α-Al2O3 [R-3c], Ca on Al's site, charge +1, spin 1, about C1 symmetry, nucleus: Al with 6 O at 1.85 to 1.97 Å, 1.87 Å from the atom with the most spin
functional: HSE06
remark: the isotropic part lacks core polarization
smallest-magnitude principal component of A(²⁷Al): -5.22 MHz
principal ²⁷Al hyperfine coupling of second-largest magnitude: -6.13 MHz
largest-magnitude principal value of the ²⁷Al hyperfine tensor: -6.50 MHz

Al1 N1, Si–vacancy complex (SiAl–VAl), charge -1, spin 1/2, about C1 symmetry, nucleus: Al with 4 N at 1.86 to 1.89 Å, 1.88 Å from the atom with the most spin
functional: HSE06
remark: the isotropic part lacks core polarization
smallest-magnitude principal component of A(²⁷Al): -23.2 MHz
principal ²⁷Al hyperfine coupling of second-largest magnitude: -27.0 MHz
largest-magnitude principal value of the ²⁷Al hyperfine tensor: -27.5 MHz

ordered Hf0.5Zr0.5O2 [Pc], Al–La complex (AlHf–LaHf), polar orthorhombic phase, Hf and Zr in alternate (001) planes, charge -1, spin 1/2, about C1 symmetry, nucleus: Al with 6 O at 1.88 to 2.02 Å, part of the defect, 1.88 Å from the atom with the most spin
functional: HSE06
remark: this charge is never the stable one; the isotropic part lacks core polarization
smallest-magnitude principal component of A(²⁷Al): -28.9 MHz
principal ²⁷Al hyperfine coupling of second-largest magnitude: -31.2 MHz
largest-magnitude principal value of the ²⁷Al hyperfine tensor: -31.7 MHz

sinoite (Si2N2O), Al–Al complex (AlSi–AlSi), charge 0, spin 1, about C1 symmetry, nucleus: Al with 1 O at 1.70 Å and 3 N at 1.81 to 1.87 Å, part of the defect, 1.87 Å from the atom with the most spin
functional: HSE06
remark: the isotropic part lacks core polarization
smallest-magnitude principal component of A(²⁷Al): -11.0 MHz
principal ²⁷Al hyperfine coupling of second-largest magnitude: -11.4 MHz
largest-magnitude principal value of the ²⁷Al hyperfine tensor: -12.0 MHz